Within r2SCAN, Ca4RhAu [C2/c, #15] is found to have a mean Bader basin volume V_Bader of Ca of 18.4 Å^3, a mean Bader basin volume V_Bader of Rh of 41.2 Å^3 and a mean Bader basin volume V_Bader of Au of 54.8 Å^3.